First-principles data

Crystal, Symmetry, Functional, Electron effective mass m* [m_0]
Mg2CdZnO4, "P4mm, #99", r²SCAN, 0.29
ZnHgGe2O6, R3, r²SCAN, 0.19